1. sodium lithium telluride Na2LiTe3 (Cmcm, orthorhombic), (1 0 0) facet, 14.1 Å thick: PBE workfunction 3.80 eV
2. ThHg2 intermetallic, thin film exposing the (11-20) face, thickness: approx. 7 Å: r²SCAN+SOC workfunction 4.16 eV
3. HfTiSSe3 (Pm, monoclinic), isolated sheet, 2-layer stack: r²SCAN+rVV10 workfunction 5.53 eV
4. ScTaRu2 intermetallic (Fm-3m, cubic), (1 1 0) facet, 8.9 Å thick: PBEsol workfunction 4.38 eV